The band of the symmetric N-C stretch of CH3 bonded to N (3 modes per cell) at the reacting site after the step O-H* + Hf(NMe2)4 → O-Hf(NMe2)3* + HNMe2 on (OH + H)/Ge(100)-(2×1) with one pair on every dimer and all pairs oriented alike along the row (1.3 nm² per periodic cell) was studied in r2SCAN+rVV10 (remark: the product may have lower forms), where its average length of the stretching bonds equals 1.452 Å, its longitudinal interatomic force constant (Cartesian IFC) of the bond equals 20.2 eV/Å² and its portion of the band attributable to the stated motion equals 73 %.

A defect pair of Sr incorporated on the La sublattice and Si incorporated on the La sublattice in hexagonal La2O3 (charge 0, C1 but nearly Cs symmetry, local vibrational mode: the 2nd highest of 4) was studied in DFT-r2SCAN (remark: its lab check passed, but had no case like this), where its ω_harm equals 849 cm-1 and its harmonic wavenumber for ²⁸Si → ³⁰Si isotopic substitution at the Si atom of the defect equals 836 cm-1.

O on N's site next to Sn on Ga's site in wurtzite GaN (P63mc) (in its lowest form at each charge) was studied in DFT-HSE06 (remark: the pair may not be bound; not checked against measurements), where its V_rel (q = +2, E_F = VBM) equals 8.3 Å^3, its charge-state +2 relaxation volume, Fermi level pinned to the conduction band edge equals 20.5 Å^3, its sensitivity of the defect formation energy to biaxial tensile strain in the (001) plane, charge state +2, electron chemical potential at the VBM equals -215 meV/%, its minimum ∂E_form/∂ε over orientations, uniaxial tension along [100] with lateral relaxation, charge state +2, Fermi level at E_v equals -77 meV/% and its formation energy change per unit tensile strain under [100] uniaxial stress, highest value over orientations, q = +2, E_F at the valence band maximum equals -71 meV/%.

Within DFT-r2SCAN, a defect pair of Sn incorporated on the Hf sublattice and Sn incorporated on the Hf sublattice in monoclinic HfO2 (P2_1/c) (charge state -2) (remark: such values missed their lab check, which had only other elements) is found to have a ΔE_B(Hf 4f) w.r.t. perfect bulk (initial-state approx., 1 atom, 2.9 Å from defect center) of -0.58 eV.